Calculated properties

According to G0W0@ωB97X-D3(BJ)//ωB97X-D3(BJ), gaseous ZnCl2(NH3) (name: amminedichlorozinc) (remark: not checked against measurements) has a negative of the energy of occupied level 8 relative to vacuum, counted from the highest, degenerate levels grouped of 17.7 eV, a negative of the energy of occupied level 9 relative to vacuum, counted from the highest, degenerate levels grouped of 19.0 eV, a negative of the energy of occupied level 10 relative to vacuum, counted from the highest, degenerate levels grouped of 23.7 eV, a negative of the energy of occupied level 11 relative to vacuum, counted from the highest, degenerate levels grouped of 24.0 eV and a negative of the energy of occupied level 12 relative to vacuum, counted from the highest, degenerate levels grouped of 30.1 eV.

At the LAK on r2SCAN geometries level, a Zn atom (bonded to 4 O; 3.49 Å from the defect) at an O vacancy holding one H (charge -1; as H on metal; the missing O was bonded to 3 In; nearest metals In at 1.7 Å, In at 1.7 Å, In at 2.2 Å, Zn at 3.1 Å and Zn at 3.3 Å) in low-density amorphous InGaZnO$_{4}$ (4.75 g/cm³) (remark: such values missed their lab check; a learned potential made the glass; it may ionize in a larger cell; metals trap two of the electrons, and in HSE06 such forms are almost never as stable as charge +1) shows a C_Q (e²qQ/h) of ⁶⁷Zn of -41.0 MHz.

According to r2SCAN+rVV10, the etch step *GaBr + HBr(g) → *GaBr-Br + H (on 1 N), where Br is shared with Ga (HBr splitting its H-Br bond; once the site has reacted with 1 HBr) on pristine GaN(10$\bar{1}$0) (0.99 nm² supercell) (remark: not checked against measurements; a barrierless path may exist; the molecule first splits at other atoms; the product isn't quite the equation's; the saddle may be that of another motion) has an activation energy E$_{a}$ of the reverse reaction from an intermediate of 2.46 eV.

At the r2SCAN+rVV10//rev-vdW-DF2 level, the crystal of Cr(C$_{4}$H$_{6}$)(CO)$_{4}$ (C$_{4}$H$_{6}$, SMILES C=CC=C) (molecular solid, space group: P$\bar{1}$, formula units per primitive cell: 2) (remark: the same calculation in rev-vdW-DF2 missed its lab check on differences between like compounds) shows an E$_{sub}$ (no ZPE or thermal corrections) of 92.9 kJ mol⁻¹ and a latent heat of sublimation at 298 K of 87.3 kJ mol⁻¹.

At the PBE0-D3(BJ)//ωB97X-D3(BJ) level, the gas-phase protolysis Sc(Me-amd)Cp2 + CH3OH → Sc(Me-amd)(CH3O)Cp + CpH (Me-amd: N,N'-dimethylacetamidinate) (remark: the same calculation in ωB97M-V missed its lab check on transition metals' reaction enthalpies) shows a heat of reaction ΔH at 298 K of 21.9 kJ mol⁻¹.

At the RPBE//rev-vdW-DF2 level, adsorbed cyclo-CH(CH$_{3}$)CH$_{2}$CH$_{2}$CH$_{2}$CH$_{2}$ on the Si-terminated (210) surface of HfSi (indexed with b < c < a) (remark: the same calculation in rev-vdW-DF2 missed its lab check) shows a surface binding energy of the adsorbate, E$_{b}$ (negative if bound) of 0.29 eV and a ΔE$_{f}$ [CH$_{4}$(g)/H$_{2}$(g) reference] of 5.14 eV.

At the DFT-r2SCAN level, interstitial F at the coincidence interface of Pnma NiSi(010) with Ta-terminated WC-type TaN(0001) (most stable interstitial site that displaces no host atom, one solute atom per 1.42 nm², matched at 5:19 surface cells, rotated by 7.4°, TaN strained by 3.5% and -3%) (remark: not checked against measurements; an idealized interface, with no sites tried inside the TaN) shows an energy change on segregation from an interstitial site in bulk NiSi (negative if energetically favourable) of -2.35 eV.

According to r2SCAN-D4/SMD//B3LYP-D4, B-O bond cleavage in BF$_{2}$-OSi(OH)$_{3}$ (a borosilicate glass cluster model) by F⁻ in aqueous solution (with 3 extra explicit water molecules and 1 M etchant, via an associative route) (remark: this method missed its lab check; no saddle was found, so a constrained structure stands in for it) has a Gibbs energy of activation for TS1 measured from the separated reactants (B-O formation and H transfer, 25 °C) of -1.6 kJ mol⁻¹.

At the PBEsol ΔSCF on r2SCAN+rVV10 geometries level, a C atom (bonded to 3 H and C) of intact adsorbed EtOH on bare Si0.5Ge0.5(100), with buckled dimers (p(2×2)) (coverage 0.82 per nm²) (remark: not checked against measurements; one random arrangement of the alloy) shows a core-level C 1s binding-energy shift relative to C bonded to 3 H and C in gaseous EtOH of -0.11 eV.

According to B3LYP-D4/C-PCM, INT3 of OH⁻ attack on the Si-O bond of the SiF$_{3}$-OSiH$_{3}$ cluster model of SiO$_{2}$ in aqueous solution (6 further explicit waters, etchant at 1 mol/L, associative path; at this point: adduct) has an internuclear distance of the scissile Si–O bond to the leaving group of 1.807 angstrom.

At the ωB97M-V/SMD//B3LYP-D4 with 12 explicit outer waters and a learned potential's vibrations level, the aqueous conversion of [TiO(C2H3O2)2(OH)2]²⁻ (octahedral, singlet, ligand bound by 3 carboxyl O) to [TiO(C2H3O2)2(OH)2(H2O)]²⁻ (octahedral, singlet, ligand bound by 2 carboxyl O) (balanced by liquid water; ligand, in any protonation state: acetate) (remark: not checked against measurements; unsure by about 10 kJ/mol) shows a ΔG⦵ at 25 °C of 7.0 kJ mol⁻¹.

At the DFT-r2SCAN level, an In atom (bonded to 5 O and 1 H; to 6 O without the defect; 2.02 Å from the defect) at an O vacancy holding one H (charge +1; as H on metal; the missing O was bonded to 2 In and 2 Ga; nearest metals Ga at 2.0 Å, In at 2.0 Å, In at 2.2 Å, Ga at 2.5 Å and Ga at 3.7 Å) in indium gallium oxide (amorphous, 2 In per 1 Ga) (remark: such values missed their lab check, which had only other elements; a learned potential made the glass) shows a C_Q (e²qQ/h) of ¹¹⁵In of -115 MHz and an asymmetry η$_{Q}$ of the quadrupole coupling tensor of 0.75.

At the r2SCAN+rVV10 level, a gain peak (mostly the antisymmetric stretch of H bonded to two B) in the infrared difference spectrum (after less before, reacting groups only, field normal to the surface, 20 cm-1 line width) of the step Si-H* + B2H6 → Si-B2H5* + H2 on Si(100)-(2×1), with one H on each dimer atom (1.2 nm² cell) (remark: the product may have lower forms) shows a wave number (harmonic) of 1626 1/cm.

At the DFT-PBEsol level, the band of the O-H stretch of hydrogen-bonded OH bonded to Si (the lower in wavenumber of 2 such; one mode per cell) at the reacting site after the step O-H* + Hf(NMe2)4 → O-Hf(NMe2)3* + HNMe2 on β-Si$_{3}$N$_{4}$(0001) surface terminated with 6.0 OH and 6.0 NH per nm² (1.5 nm² supercell) (remark: the product may have lower forms) shows a ⟨d⟩ of the stretching bonds of 1.004 angstrom.

At the harmonic transition-state theory on r2SCAN+rVV10//rev-vdW-DF2 level, the reaction CO2* → CO* + O* on Si-terminated tetragonal MoSi2(112) precovered with 9.7 CO per nm² (1.24 nm² surface supercell) (remark: the same calculation in rev-vdW-DF2 missed its lab check on clean surfaces' barriers; the surface itself rearranges; the layer rearranges into a lower form than its reference; an adsorbed state may be short-lived; the layer has a lower arrangement that the search missed; the layer rearranges into a higher form than its reference, and a lower one may exist; may include a further rebuilding of the surface; the products may have a lower form, or attract; may be too fast, as any rise to the separated fragments isn't counted) shows a log10 of the reverse reaction rate per site in s⁻¹ at unit coverages and 300 °C of 13.1.

According to HSE06 ΔSCF on r2SCAN geometries, an In atom (with a share of the trapped electrons; neighbours O at 2.11, 2.16, 2.19 and 2.44 Å; nearest metal Ga at 2.57 Å; 1.87 Å from the defect) at an O vacancy with one H 2.4 Å away (charge -1; as H on metal; the missing O was bonded to 1 In and 2 Ga; the metals nearest to the vacant site are Ga at 1.3 Å, In at 1.9 Å, Ga at 2.2 Å, Ga at 3.6 Å and In at 3.6 Å) in indium gallium oxide (amorphous, 1 In per 1 Ga) (remark: not checked against measurements; a learned potential made the glass; metals trap two of the electrons, and in HSE06 such forms are almost never as stable as charge +1; without the cell's charged background, about 0.2 eV higher per unit of positive charge) has an In 3d core-level binding energy shift relative to the In average in the defect-free film of -0.51 eV.

According to RPBE on r2SCAN geometries, Co incorporated on the Si sublattice in orthorhombic Ni$_{2}$Si (Pnma) (element-rich limits at μ$_{i}$ = μ$_{i}$(pure element) or where a vacancy formation energy reaches zero, other compounds neglected) (remark: not checked against measurements) has a solution energy of Co under Ni-rich conditions, relative to bulk Co of 0.29 eV and a solution energy of Co under Si-rich conditions, relative to bulk Co of 1.83 eV.

At the r2SCAN+rVV10 + harmonic transition-state theory level, an O dangling bond (backed by one Al and one H) near the interface of amorphous Al2O3 on monolayer WSe2 (0.9 Å into the amorphous Al2O3 from interface 2, total charge 0, reaction: O-H + H′2 → O-H′ + HH′) (remark: one path at one site in one model; an end point may not be fully relaxed; only H's modes are counted; no tunnelling; not checked against measurements) shows a H/D KIE for the forward step at 125 °C of 4.1, a H/D KIE for the forward step at 400 °C of 3.0, a k$_{H}$/k$_{D}$ for the reverse reaction at 125 °C of 4.1 and a k$_{H}$/k$_{D}$ for the reverse reaction at 400 °C of 3.0.

At the r2SCAN+rVV10//rev-vdW-DF2 level, the reaction SiH3N(CH3)2* → N(CH3)2* + SiH3* on Ni/Si-terminated NiSi(111) precovered with 3.5 N(CH3)2 per nm² (1.16 nm² surface supercell) (remark: the same calculation in rev-vdW-DF2 missed its lab check on clean surfaces' barriers; the barrier may be far too high, as the path may not begin at the reactant's lowest pose; the layer rearranges into a higher form than its reference, and a lower one may exist; getting through the layer probably has a higher barrier) shows an energy of the activated complex relative to the reactant in the gas phase of 0.11 eV.

According to rev-vdW-DF2//r2SCAN+rVV10, the reaction F* + H* → HF(g) (recombinative desorption) at two neighbouring top atoms (Ge-F and Ge-H) on Ge(111) surface with its remaining dangling bonds terminated by H (surface cell area 1.25 nm²) (remark: r2SCAN+rVV10 missed its lab check on barriers) has an activation energy barrier (E$_{a}$) of 1.57 eV, a reverse activation energy from the adsorbed products of 0.27 eV and an E$_{a}$,overall incl. desorption (largest energy increase from any state to a later one) of 1.60 eV.

According to r2SCAN+rVV10, a ferroelectric o-phase (Pca21) Hf$_{0.5}$Zr$_{0.5}$O$_{2}$ (001) layer between two grounded Hf-terminated HfN (111) contacts (8 cation planes thick, ordered alloy, rock-salt HfN strained to fit the film, abrupt single-domain model, polarization counted from cubic fluorite, polarized from bottom to top, with one O moved from the film's outermost layer into the electrode at the top interface, one per 79 Å², neutral cell, planes counted from the interface that the polarization points away from) (remark: not checked against measurements; the electrode is strained by up to 5.3%; the film became distorted at an interface) has a band shift ΔE in cation layer 1 (defective minus pristine, Fermi levels aligned) of 0.00 eV, a band shift ΔE in cation layer 2 (defective minus pristine, Fermi levels aligned) of 0.00 eV, a band shift ΔE in cation layer 3 (defective minus pristine, Fermi levels aligned) of 0.01 eV, a band shift ΔE in cation layer 4 (defective minus pristine, Fermi levels aligned) of 0.03 eV, a band shift ΔE in cation layer 5 (defective minus pristine, Fermi levels aligned) of 0.05 eV and a band shift ΔE in cation layer 6 (defective minus pristine, Fermi levels aligned) of 0.07 eV.

At the DFT-HSE06 level, substitutional In on the As site near the In-terminated InAs(001) surface covered with HfO$_{2}$ (5.0 Å into the InAs from interface 2, the lower cation-terminated (001) face of InAs against HfO2, at a site bonded to 4 In) (remark: one site in one model; one charge is only metastable; this method missed its lab check; includes rebonding) shows a vertical CTL from q = 0 to q = -1 with respect to the InAs VBM of 0.85 eV, an E$_{relax}$ after vertical transition (0 → -1) of 0.38 eV, a vertical CTL from q = -1 to q = 0 with respect to the InAs VBM of 0.21 eV, an E$_{relax}$ after vertical transition (-1 → 0) of 0.25 eV and a total mass-weighted displacement, 0/-1 of 6.1 amu^½ Å.

According to PBEsol on r2SCAN geometries, Fe incorporated on the Zr sublattice in cubic CZr (Fm$\bar{3}$m) (element-rich limits at μ$_{i}$ = μ$_{i}$(pure element) or where a vacancy formation energy reaches zero, other compounds neglected) (remark: not checked against measurements) has a solution energy of Fe under Zr-rich conditions, relative to bulk Fe of 4.10 eV and a solution energy of Fe under C-rich conditions, relative to bulk Fe of 3.13 eV.

At the HSE06 on r2SCAN geometries level, an O atom (of a hydroxyl; neighbours Ga at 1.89 Å (which has 4 O), Ga at 2.05 Å (5 O); H at 0.985 Å; 0.99 Å from the defect) at interstitial H (charge -1; as a hydroxyl; nearest metals Ga at 2.3 Å, Ga at 2.3 Å, Ga at 2.4 Å, Ga at 2.5 Å and Ga at 2.9 Å) in amorphous Ga2O3 (remark: such values missed their lab check; a learned potential made the glass; metals trap two of the electrons; includes a lasting rearrangement of the glass; the sign means little, as η is near 1) shows a nuclear quadrupole coupling constant C_Q of ¹⁷O of 5.55 MHz and an asymmetry η$_{Q}$ of the quadrupole coupling tensor of 0.81.

According to CCSD(T)//ωB97X-D3(BJ), the gas-phase dissociative ionization e⁻ + ScCl3(NHMe2) → ScCl3 + HNMe2⁺ + 2 e⁻ (remark: not checked against measurements) has a thermochemical threshold at 0 K of 10.25 eV.

According to RPBE//rev-vdW-DF2, the reaction NH* + O* → OH* + N* on Sc/Si-terminated ScSi(010) (axes c < a < b) (remark: not checked against measurements) has a reaction energy at infinite separation of the adsorbed species of 0.14 eV.

At the PBEsol on rescaled r2SCAN geometries level, a free-standing 0.24 nm thick (110) film of ScAl (Pm-3m) (1 atomic layer, 300 K, current along [001]) (remark: not checked against measurements; the relaxation wasn't fully converged) shows a ballistic conductance normalised to width of 4.41 G₀/nm, a specific ballistic conductance G$_{b}$/A of 1.44 ×10¹⁵ S/m², a ballistic conductance per area normalized to the bulk value of 3.88, a ratio of electrical conductivity to that of the bulk for a common constant relaxation time of 3.71 and a percentage of ballistic conductance carried by majority-spin electrons of 40 %.

At the DFT-HSE06 level, an N vacancy near the SiO$_{2}$/polar-Al$_{0.25}$Ga$_{0.75}$N interfaces (5.9 Å deep in Al$_{0.25}$Ga$_{0.75}$N from interface 2, the N-polar (000$\bar{1}$) face of Al$_{0.25}$Ga$_{0.75}$N in contact with SiO$_{2}$, coordinated by 2 Al and 2 Ga) (remark: one site in one model; this method missed its lab check) shows a defect level (0/-1) above E$_{V}$ of a-SiO$_{2}$ of 4.40 eV and a (0/-1) charge transition level below the CBM of amorphous SiO$_{2}$ of 3.07 eV.

According to DFT-HSE06, Cl on O's site next to La on Zr's site in monoclinic ZrO2 (P21/c) (in its lowest form at each charge) (remark: it may have changed its form; not checked against measurements) has a change in defect formation energy at -2% biaxial strain in the (001) plane for charge state +2, with the Fermi level at the VBM of 452 meV.

At the PBE0-D3(BJ) on r2SCAN+rVV10 geometries level, the reaction Sn-O + H2O → Sn-OH + H-O of one molecule with one Sn-O bond in a-SnO$_{2}$ (for one 1.93 Å Sn–O bond chosen for its low-energy transition state, attacked Sn coordinated by 5 O, leaving O by 2 Sn, Sn–O–Sn angle 128°) (remark: barely checked against measurements; a learned potential made the glass; probably about 0.2 eV too low, to judge by coupled cluster on molecules; the search is unsure in glasses with a metal; the attacked bond doesn't fully break) shows a saddle-point energy (isolated molecule + pristine glass taken as zero) of -0.52 eV.

According to PBEsol on HSE06 geometries, a complex of Nb incorporated on the Hf sublattice and a N interstitial defect in baddeleyite-type HfO$_{2}$ (charge +1, spin 1/2, about C1 symmetry, nucleus: O with 1 Nb at 1.98 Å and 2 Hf at 2.10 to 2.14 Å, 2.9 Å from the atom with the most spin) (remark: this charge is never the stable one; the sign means little, as η is near 1) has a quadrupolar coupling constant χ of oxygen-17 of -1.86 MHz.

According to optB86b-vdW on r2SCAN geometries, Co diffusion by exchange with a vacancy in hexagonal NTa (P$\bar{6}$2m) (Ta-site species + V_Ta pair, chemical-potential range cut off by elemental precipitation or spontaneous vacancies, stability against other compounds not imposed) (remark: the same calculation in r2SCAN missed its lab check; may not be converged with the cell's size; a lower path may be missing; diffusion in real samples may be far faster) has a Ta-rich activation energy for diffusion via equilibrium vacancies of 6.43 eV and a N-rich activation energy for diffusion via equilibrium vacancies of 3.75 eV.